Simulation summary

When tetragonal Cu1 Ni1 Sn4 (space group P4/mmm, no. 123) is calculated with r2SCAN meta-GGA, the D(E) averaged from about 0.2 eV below to about 0.2 eV above EF is 0.343 states/eV per atom, the unscreened plasma energy averaged over polarisation directions is 6.448 eV, the basal-plane Drude plasma energy ħω_p is 6.232 eV, the c-axis Drude plasma frequency is 6.859 eV, the ρ0λ averaged over transport directions is 11.71 10⁻¹⁶ Ω m² and the ρ0λ within the basal plane is 12.31 10⁻¹⁶ Ω m².
We ran TM on Ti2Si3 (space group Fdd2) and found that its D(E) averaged from about 0.2 eV below to about 0.2 eV above EF is 0.584 states/eV per atom.
When tetragonal Rh2 Ru1 Zn1 (space group P4/mmm, no. 123) is calculated with HSE06 hybrid DFT, the D(E) averaged from about 0.2 eV below to about 0.2 eV above EF is 0.446 states/eV per atom and the average electron speed at the Fermi level is 6.111 10⁵ m/s.
When orthorhombic Ag1 Al1 Ta1 (space group Imma, no. 74) is calculated with r2SCAN meta-GGA, the D(E) averaged from about 0.2 eV below to about 0.2 eV above EF is 0.479 states/eV per atom.